Computed values

With HSE06-D3//r²SCAN+rVV10, we obtain for Zr(NEtMe)4 adsorbed on GaN(0001), with OH on three in four of the top Ga atoms and H2O on the rest (coverage 0.95 per nm², reacted: ZrC12H34N4 (with H2 from the surface, on O)) (remark: not checked against measurements; the slab has an unscreened polarization field; the surface is metastable, as it has a lower form; other products may be lower) a reactive adsorption energy E_ads vs. gas-phase adsorbate (more negative = stronger binding) of -2.14 eV. Calculations on the MoO2Cl2/monoclinic ZrO2(001) adsorption system, bare surface (coverage 0.93 per nm², reacted: split into MoO2Cl (on O and Zr) and Cl (on Zr), 1 Mo-Cl bond opened) with RPBE-D3//r²SCAN+rVV10 (remark: not checked against measurements; the surface is metastable, as it has a lower form; other products may be lower) yield a reactive adsorption energy E_ads vs. gas-phase adsorbate (more negative = stronger binding) of -2.75 eV. With RPBE-D3//r²SCAN+rVV10, we obtain for MoCl5 on F-terminated wurtzite ZnO(10-10), 11.9 F per nm² (coverage 0.75 per nm², reacted: split into MoCl4 (on O and Zn) and Cl (on Zn), 1 Mo-Cl bond opened) (remark: not checked against measurements; the surface is metastable, as it has a lower form; other products may be lower) a reactive adsorption energy E_ads vs. gas-phase adsorbate (more negative = stronger binding) of -2.13 eV. With RPBE-D3//r²SCAN+rVV10, we obtain for F2 on the fully Si–CH3 terminated Si(111) surface (coverage 0.87 per nm², reacted: split into CH3F (with CH3 from the surface, unbound) and F (on Si), 1 F-F bond opened) (remark: not checked against measurements) a reactive adsorption energy E_ads vs. gas-phase adsorbate (more negative = stronger binding) of -5.65 eV. Calculations on NO on the bare Ta-terminated θ-TaN(0001) surface (coverage 1.12 per nm², reacted: split into N (on Ta) and O (on Ta), 1 N-O bond opened) with r²SCAN+rVV10 (remark: this method missed its lab check; the surface is metastable, as it has a lower form; other products may be lower) yield a reactive adsorption energy E_ads vs. gas-phase adsorbate (more negative = stronger binding) of -9.64 eV. Calculations on OH adsorbate on Si–H-functionalized α-cristobalite SiO2(101) (Si–H: 4.9 nm⁻²) (coverage 0.61 per nm², reacted: its O on 1 Si, H came loose from the slab, and in the surface 1 Si-H bond opened) with r²SCAN+rVV10 (remark: not checked against measurements; other products may be lower) yield a reactive adsorption energy E_ads vs. gas-phase adsorbate (more negative = stronger binding) of -1.78 eV. With rev-vdW-DF2//r²SCAN+rVV10, we obtain for O2/Ge(100)-(2×1) with SH and H on opposite ends of each dimer and every SH on the same side of the row (coverage 0.78 per nm², reacted: 2 of its O on 1 Ge, inserted into a surface bond, and in the surface 1 Ge-Ge bond opened) (remark: not checked against measurements; other products may be lower) a reactive adsorption energy E_ads vs. gas-phase adsorbate (more negative = stronger binding) of -1.46 eV. Calculations on W(CO)6 adsorbed on bare AlN(10-10) (coverage 1.08 per nm², reacted: split into WC6O5 (on Al and N) and O (on Al), 1 C-O bond opened) with ωB97M-V//r²SCAN+rVV10 (remark: not checked against measurements; other products may be lower) yield a reactive adsorption energy E_ads vs. gas-phase adsorbate (more negative = stronger binding) of -6.24 eV. With ωB97M-V//r²SCAN+rVV10, we obtain for CF3COOH adsorbed on bare monoclinic HfO2(-111) (coverage 0.76 per nm², reacted: split into C2O2F3 (on Hf) and H (on O), 1 O-H bond opened) (remark: not checked against measurements; other products may be lower) a reactive adsorption energy E_ads vs. gas-phase adsorbate (more negative = stronger binding) of -3.21 eV. With HSE06-D3//r²SCAN+rVV10, we obtain for F2 on hydroxylated bixbyite In2O3(111) with 3.4 bridging OH per nm² (coverage 0.56 per nm², reacted: split into 2 × F (on In), 1 F-F bond opened) (remark: not checked against measurements; other products may be lower) a reactive adsorption energy E_ads vs. gas-phase adsorbate (more negative = stronger binding) of -3.57 eV. Calculations on Si2Cl6 adsorbed on bare Pd(111) (coverage 0.95 per nm², reacted: split into SiCl3 (on Pd), 2 × Cl (on Pd) and SiCl (on Pd), 1 Si-Si and 2 Si-Cl bonds opened) with r²SCAN+rVV10 (remark: this method missed its lab check; other products may be lower) yield a reactive adsorption energy E_ads vs. gas-phase adsorbate (more negative = stronger binding) of -4.71 eV. With r²SCAN+rVV10, we obtain for SiMe3(NMe2) adsorbed on GaAs(100)-(2×2), ending in As dimers with one H each (coverage 0.78 per nm², reacted: SiC5H16N (with H from the surface, unbound)) (remark: not checked against measurements; other products may be lower) a reactive adsorption energy E_ads vs. gas-phase adsorbate (more negative = stronger binding) of -0.79 eV. With HSE06-D3//r²SCAN+rVV10, we obtain for HBr adsorbed on fluorinated hexagonal La2O3(0001), with 15.0 F per nm² (coverage 0.83 per nm², reacted: split into Br (on La) and H (on F), 1 Br-H bond opened) (remark: not checked against measurements; one of several forms of this termination; the surface is metastable, as it has a lower form; other products may be lower) a reactive adsorption energy E_ads vs. gas-phase adsorbate (more negative = stronger binding) of -0.61 eV. With rev-vdW-DF2//r²SCAN+rVV10, we obtain for SiH2Cl2 on the fluorinated anatase TiO2(001) surface (terminal F, 4.7 per nm²) (coverage 0.78 per nm², reacted: split into SiH2Cl (on O and Ti) and Cl (on Ti), 1 Si-Cl bond opened) (remark: not checked against measurements; the real surface's reconstruction is left out; other products may be lower) a reactive adsorption energy E_ads vs. gas-phase adsorbate (more negative = stronger binding) of -0.62 eV.